crystal; case; theory; A_iso(¹³C) [MHz]; b(¹³C) (where A∥ = a + 2b) [MHz]; site spin magnetisation (Voronoi-cell integration) [electrons]
cubic diamond (carbon); substitutional sulfur atom neighboring a substitutional boron atom, charge 0, spin 1/2, about Cs symmetry, nucleus: C with 4 C at 1.53 to 1.56 Å, 2.47 Å from the atom with the most spin, mean of 2 alike; PBEsol on HSE06 geometries; 44.2; 0.75; 0.021
4H-carborundum; carbon self-interstitial neighboring magnesium on the silicon site, 4H polytype, charge +1, spin 1/2, on the quasi-cubic site of Si, about Cs symmetry, nucleus: C with 4 Si at 1.87 to 1.90 Å, 4.27 Å from the atom with the most spin, mean of 2 alike; PBEsol on HSE06 geometries; 11.5; 1.85; 0.018